Calculated properties

We ran r2SCAN on C36 Zn2Nb in P63/mmc, no. 194 and found that its formation enthalpy is -0.23 eV per atom.

When Mn7F16 in R-3 is calculated with r²SCAN+U, the formation enthalpy is -2.86 eV per atom.

When Cu in Fm-3m (no spin) is calculated with r2SCAN, the formation enthalpy is 0.00 eV per atom.

We ran r2SCAN on Sr2CoRuO6 in C2/m and found that its formation enthalpy is -2.08 eV per atom.

We ran r2SCAN on Ti5ON4 in Immm and found that its formation enthalpy is -2.08 eV per atom.

When Ba3SiO5 (tribarium silicate) in I4/mcm, no. 140 is calculated with r²SCAN+rVV10, the formation enthalpy is -3.23 eV per atom.

We ran r²SCAN+rVV10 on BeHg3Se4 in I-42m, no. 121 and found that its formation enthalpy is -0.39 eV per atom.

We ran r²SCAN+rVV10 on Li3TeSe3Cl in R3m and found that its formation enthalpy is -1.04 eV per atom.

We ran PBEsol on CuCo4Ti3 in R-3m, no. 166 and found that its formation enthalpy is -0.35 eV per atom.

We ran r2SCAN on Al5Rh4Fe in P4/mmm, no. 123 and found that its formation enthalpy is -0.97 eV per atom.

When LiCoPO5H in P-1, no. 2 is calculated with r2SCAN, the formation enthalpy is -1.93 eV per atom.

We ran r2SCAN on Ga4Pu in Imma, no. 74 and found that its formation enthalpy is -0.38 eV per atom.